PBEsol predicts that the (10-10) surface of InAlO3 (P63/mmc) (11.3 Å film) has an electron affinity χ of 4.32 eV. PET-OMat-S (machine-learned potential) gives the (100) surface of Mn2CuSn (Ama2) (4.3 Å film) a γ_surf of 0.98 J/m². PBE predicts that a neutral Pd-on-Co antisite in CoPd3 (Pm-3m) (32-atom cell, Co-rich) has an energy of formation of -0.43 eV. LDA gives the (110) surface of zinc-blende CuCl (5.8 Å film) (remark: doubtful: the cells may differ in a second way, such as a distortion that only some of them made, so their differences needn't come from the stated change) an electron affinity χ of 4.18 eV. optB86b-vdW gives a neutral O interstitial in r-BN (R3m) (50-atom cell, N-rich) (remark: doubtful: it includes the strain energy of another functional's geometry) an energy of formation of 1.47 eV. PBEsol predicts that a neutral As vacancy (site 1 of 6) in Al12As9SbP2 (Pm) (24-atom cell) (remark: doubtful: the moment doesn't fit the electron count, so bands are partly filled on this k-mesh) has a total magnetization of the cell of 0.803 Bohr magnetons and a maximum atom-resolved spin moment of 0.069 Bohr magnetons. PBE gives the neutral fluorine interstitial in Si3C2 (R-3m) (40-atom cell) a DOS near EF (about ±0.4 eV) of 0.103 states/eV per atom. PBE0@PBE predicts that the (0001) surface of beta-Si3N4 (P63/m) (7.3 Å film) has a valence band maximum below the vacuum level of 7.07 eV. PBE gives rock-salt TaC (Fm-3m) a DOS near EF (about ±0.2 eV) of 0.321 states/eV per atom and an average Fermi velocity of 9.431 10⁵ m/s. GLLB-SC predicts that the (010) surface of Ga2AsN (Cm) (16.0 Å film) has a computed energy band gap of 1.86 eV. HSE06@PBE gives a sheet of Al2SeS (P-3m1) (3 layers) a computed Eg (direct) of 3.247 eV. PBEsol predicts that ZrSiS (Cmme) (under +1.6% of biaxial strain in the (110) plane) has an a-axis length of 4.946 angstrom, a cell parameter along the b axis of 5.050 angstrom and a cell length c of 8.170 angstrom.